the H-transfer step N₂H₄(ad) + hfac(ad) → NH₂NH(ad) + hfacH(ad) on the (100) facet of Rh (Hhfac: hexafluoroacetylacetone (enol), hfac: hexafluoroacetylacetonate) was studied in harmonic transition-state theory on optB88-vdW//rev-vdW-DF2 (remark: the same calculation in rev-vdW-DF2 missed its lab check on barriers), where its log10 of the reverse rate coefficient in s⁻¹ per surface site at 300 °C, for unit coverages of the reacting species equals 9.6.

CH₃ coadsorbed with a pre-existing Cp adlayer (3.7 per nm²) on Al/Ni-terminated NiAl(110) (1.64 nm² cell) was studied in rev-vdW-DF2, where its closest C(ads)–Al(surf) contact equals 2.06 angstrom and its d_C–H of the adsorbed species equals 1.10 angstrom.